Computed values

1. antipolar orthorhombic (Pbca) ZrO2 with Mg on 3.12% of the cation sites and Ta on 6.25% of the cation sites, stress-free, one quasi-random Zr29Ta2MgO64 cell: r2SCAN+rVV10 O effective coordination number 3.4, average length of bonds to O 2.138 angstrom
2. ligand exchange V(N(CH3)2)4 + SiH2Cl2 → V(N(CH3)2)3Cl + SiH2ClN(CH3)2 in the gas phase: PBE0-D3(BJ)//ωB97X-D3(BJ) (remark: not checked against measurements) ΔrH(298 K) -58.7 kJ/mol
3. Ta–O bond cleavage in TaO(OH)2-OTaO(OH)2 (a cluster model of Ta2O5) by H2O2 in aqueous solution with the reagent's O–O bond left intact, microsolvated by 3 extra waters, 1 mol/L etchant, metal binds the entering ligand first: ωB97M-V/SMD//B3LYP-D4 (remark: this method missed its lab check; in ωB97M-V/SMD it lies below a neighboring minimum, so is no barrier from that side; includes the metal's uptake of water; the metal may hold too few waters; forms with a further bridge, which can be much lower, were left out) free energy of the hydrogen-transfer transition state TS2 with respect to the isolated reactants at 25 °C -90.8 kJ/mol
4. diamond cubic Si (Fd-3m), Zn on Si's site next to interstitial Ni, charge 0, spin 1, about C3v symmetry, nucleus: Si with 3 Si at 2.34 to 2.36 Å, 1 Ni at 2.49 Å and 1 Zn at 2.51 Å, 2.49 Å from the atom with the most spin, mean of 3 alike: DD-PBE0 on HSE06 geometries (remark: the ground state is unsure; the isotropic part lacks core polarization) isotropic HFCC of ²⁹Si -37.2 MHz, ²⁹Si dipolar hyperfine coupling T (A∥ = a_iso + 2T) -10.1 MHz
5. amorphous indium zinc oxide with an atomic In:Zn ratio of 1:1, O atom (bonded to 1 In and 2 Zn; 3.30 Å from the defect) at an O vacancy (charge +2; the missing O was bonded to 1 In and 3 Zn; nearest metals In at 1.9 Å, Zn at 2.2 Å, Zn at 2.6 Å, Zn at 3.0 Å and Zn at 3.3 Å): HSE06 on r2SCAN geometries (remark: such values missed their lab check; a learned potential made the glass; includes a lasting rearrangement of the glass; the sign means little, as η is near 1) nuclear quadrupole coupling constant C_Q of ¹⁷O 3.50 MHz
6. Ni(tmeda)(CH3)Cl* + H* → Ni(tmeda)Cl* + CH4* on the Ni(111) surface, tmeda: tetramethylethylenediamine: RPBE//rev-vdW-DF2 (remark: only an estimate, as no saddle converged; further bonds break past the saddle) activation energy Ea (reference: reactants adsorbed separately) 1.03 eV
7. bare Si0.5Ge0.5(100), with buckled dimers (p(2×2)), surface Si atom (bonded to 3 Ge, and to Cl of the adsorbate; 0.5 Å below the adsorbate-free surface's top heavy atom) beside reacted BCl3 (split into BCl2 (on Ge) and Cl (on Si)), coverage 0.82 per nm²: PBEsol ΔSCF on r2SCAN+rVV10 geometries (remark: its lab check passed, but had no case like this; one random arrangement of the alloy; other products may be lower) Si 2p3/2 BE (vs. E_vac of the adsorbate-free surface, one-point calibration to experiment) 105.02 eV, binding energy offset of the silicon 2p3/2 photoemission peak from the substrate's own peak 0.73 eV
8. exchange reaction TaHI4(g) + SiH4(g) → TaH2I3(g) + SiH3I(g): ωB97X-D3(BJ) ΔSr(T = 298 K, P = 1 bar) 24.9 J/(mol K), zero-point energy difference (products minus reactants) 1.9 kJ/mol
9. α-quartz SiO2 (0001), 9.7 F/nm², etch step (*O)2SiF2 + Cl2(g) → (*O)SiClF2 + *OCl (Cl2 breaking the Si-O back bond), 1.44 nm² surface cell: transition-state theory on ωB97M-V//r2SCAN+rVV10 (remark: r2SCAN+rVV10 missed its lab check on barriers; a lower path may exist) log10 of the rate per empty site in s⁻¹ for gas-phase reactant at 1 Torr crossing the barrier at 25 °C -50.7, log10 of the rate per empty site in s⁻¹ for gas-phase reactant at 1 Torr crossing the barrier at 250 °C -28.1, log10 of the rate per empty site in s⁻¹ for gas-phase reactant at 1 Torr crossing the barrier at 600 °C -15.9, lg(k/s⁻¹) at 25 °C, reactant already adsorbed -43.9, lg(k/s⁻¹) at 250 °C, reactant already adsorbed -20.2
10. MFM capacitor at V = 0 (film: Pca21 Hf0.5Zr0.5O2 (001), both electrodes: TiN (111) with Ti termination), 8 cation layers thick, ordered alloy, rock-salt TiN strained to match the film, abrupt interfaces, single domain, polarization referenced to cubic fluorite, 1/2 extra F per outermost cation at the top interface, polarization pointing away from that interface: PBEsol on r2SCAN+rVV10 geometries (remark: not checked against measurements) electric field across the film thickness (negative when opposing the polarisation) -1.4 MV/cm
11. GaN (gallium(III) nitride) (P6_3mc, No. 186), Ga-site Cd at an a+c mixed threading dislocation (TMD), slip vector 1/3⟨11-23⟩, slip plane (1-100), line sense [0001], minimum-energy core found, single defect in a cell 10.4 Å long along the line: dielectric-dependent r2SCAN hybrid on r2SCAN geometries (remark: the same calculation in r2SCAN missed its lab check in Si; may not be converged with the cell's size) binding energy to the dislocation in charge state -1 (positive = attractive) 1.94 eV
12. Zn0.67Mg0.33O:Sc with compensating cation vacancies, layered hexagonal with the layers fixed flat, cation-site fractions 12.5% Sc and 6.25% vacant, stress-free, Zn23Mg16Sc6O48 SQS supercell, one configuration: r2SCAN+rVV10 (remark: not checked against measurements) total energy relative to the wurtzite structure -15.9 meV per formula unit